Calculated properties

PBE predicts that NiRu$_{3}$Ge$_{6}$ (P$\bar{4}$c2) has an energy of formation of -0.2 eV/atom.